Formula, Symmetry, System, lab value, Theory, Remark, Result
HfOS, P213, -, -, r²SCAN, -, atomic volume 15.3 A^3/atom
CsRu2O6, Fd-3m, -, -, r²SCAN, -, D_calc 5.53 g/cm^3; energy relative to competing phases 2 meV/atom; E_coh per atom 4.59 eV atom⁻¹; density of states at the Fermi level 0.34 per eV per atom
Ba5La3Sb6, P21, -, -, r²SCAN+rVV10, -, net spin moment 0.00 μB/atom
Nb3Cu2Tl2, P4/nmm, -, -, r²SCAN, -, bulk modulus B0 73 GPa
Cu2Hg5Ti4Te6S2, P-3m1, -, -, r²SCAN, -, D_calc 7.72 g/cm^3; E_coh per atom 3.05 eV atom⁻¹; density of states at the Fermi level 0.363 per eV per atom
NdThCN, P4/nmm, (111) surface, -, r²SCAN, -, surface energy 1.04 J/m²
Y2Mn2B7C, Pmc21, (112) surface, -, r²SCAN, -, surface energy 1.98 J/m²
LiSr4(PO4)3, I-42d, -, -, r²SCAN, -, calculated bandgap 5.59 eV
NbSn2, I4/mcm, -, -, r²SCAN, -, formation enthalpy -0.07 eV atom⁻¹
TaFeCo, Imma, -, -, r²SCAN, -, rms Fermi velocity 2.50 10⁵ m/s; plasma frequency along the a axis 3.73 eV; b-axis plasma frequency 3.55 eV; c-axis plasma energy ħω_p 3.79 eV
PdPtF8, C2, -, -, r²SCAN+rVV10, -, net spin moment 0.00 μB/atom
GaBAs2, Pna21, (110) surface, -, r²SCAN, -, surface energy 0.76 J/m²
PbCd2O4, Pbam, (101) surface, -, r²SCAN, -, surface energy 0.95 J/m²
Nd3CuO6, C2/m, (111) surface, -, r²SCAN, 4f levels left out, ionization energy 5.45 eV
Lu2BiO2, I4/mmm, -, "band gap = 0 eV (ThCr2Si2 type, a metal, no gap)", r²SCAN+rVV10, -, calculated bandgap 0.00 eV
HgV2TeO8, P21/c, -, -, r²SCAN, -, bulk modulus B0 29 GPa
Ce7Y2Pt2Pa2O24, Cm, -, -, r²SCAN, -, shear modulus μ 76 GPa; E 201 GPa
Li5RhPd4In6, F-43m, -, -, r²SCAN+rVV10, -, D_calc 7.88 g/cm^3; energy relative to competing phases 33 meV/atom; E_coh per atom 3.49 eV atom⁻¹; density of states at the Fermi level 0.42 per eV per atom
NaHf3N4, P63/mmc, (0001) surface, -, r²SCAN, -, vacuum work function 2.20 eV
Bi6MoO9Cl6, C2/m, -, -, r²SCAN+D4, -, atomic volume 17.9 A^3/atom
HfAl2, Fd-3m, (110) surface, -, r²SCAN, -, vacuum work function 4.35 eV
Ni11Pt2B12, C2/m, -, -, r²SCAN, -, D_calc 9.14 g/cm^3; energy relative to competing phases 35 meV/atom; E_coh per atom 5.69 eV atom⁻¹; density of states at the Fermi level 0.27 per eV per atom
Zn4Sb2Te3, P2221, hydrogen in an interstitial position, -, "the study of a defect (r²SCAN+rVV10, against HSE06's band edges)", -, defect formation energy at mid-gap under the most favorable growth conditions 1.28 eV
ZrSiSb, P4/nmm, -, -, vdW-DF-cx, -, formation enthalpy -0.67 eV atom⁻¹
MnHf2N4, Pnnm, -, -, r²SCAN, -, atomic volume 11.5 A^3/atom
Cs4TaAsS3, P21, -, -, HSE06+D3, -, formation enthalpy -1.18 eV atom⁻¹
Lu2Ti3O7S2, Pbcm, (010) surface, -, r²SCAN, -, ionization energy 6.51 eV
Sr3Sc4O9, R3, -, -, r²SCAN, -, D_calc 4.45 g/cm^3; energy relative to competing phases 39 meV/atom; E_coh per atom 6.47 eV atom⁻¹
ordered Ga0.75Al1.25O3, R3, (10-14) surface, -, r²SCAN, -, surface energy 1.79 J/m²
OsIr2, Cmcm, (310) surface, -, r²SCAN+rVV10, -, vacuum work function 5.47 eV
K3SbO, P1, -, -, HSE06, -, calculated smallest valence-to-conduction band separation at the same k-point 1.67 eV
CaFe4Pt2, P42/mnm, -, -, r²SCAN, -, atomic volume 16.2 A^3/atom